compound, space group, system, functional, remark, result
BaAg2GeS4, I-42m, "gap: HSE06, wavelength: 589, thickness: 500", "an independent-particle absorption spectrum (r2SCAN, shifted to HSE06's gap)", -, calculated absorption onset relative to the band gap 1.20 eV; refractive index n (λ = 589 nm) 2.54; 589 nm birefringence 0.205
TaNi6Al(10-11), P63/mmc, treated as non-magnetic, r²SCAN, -, E_surf 2.7 J m-2
TbH2Br, R-3m, -, rev-vdW-DF2, -, volumetric mass density 6.36 g/cc; decomposition energy ΔE_d (compound minus competing phases) -18 meV per atom
ScHf4N4, I4/m, "neutral N-site vacancy, under nitrogen-rich conditions", r²SCAN, -, E_form 4.0 eV
LaScPd2Ge2(0001), P-3m1, -, r²SCAN, -, E_surf 1.4 J m-2
BeCdSi2P4, I-4, -, r²SCAN, -, r2SCAN electronic dielectric constant 9.39
YZrRu2(112), P4/mmm, -, r²SCAN, -, vacuum work function 3.5 eV
Gd(SH)S(0001), R-3m, -, r2SCAN+rVV10, -, VBM depth below vacuum 4.9 eV
Ta2VC3, C2/m, (10-1) surface, r²SCAN, -, vacuum work function 3.8 eV
Sc2OsIr, Fm-3m, (311) surface, r²SCAN, -, E_surf 2.2 J m-2
SbTe2, P-3m1, -, r2SCAN+rVV10, -, net spin moment 0.0 μ_B/atom
CuPS, Pnma, -, r²SCAN, -, cell volume per atom 17 Å³/atom
B2 ScRh(110), Pm-3m, -, r²SCAN, -, r²SCAN adsorption energy of CO -2.107 eV
VIn31Sn16Se16, P2, -, r2SCAN+rVV10, -, maximum local moment m_max 2.06 Bohr magnetons; μ_0M_s 0.00 T; FM stabilisation energy against the most favourable competing order -2 meV per magnetic atom
Lu2MgSe4, Fd-3m, (100) surface, r²SCAN, may be polar, E_surf 0.8 J m-2
ZnPt7(SO4)8, P-1, (101) surface, r²SCAN, may be polar, E_surf 0.6 J m-2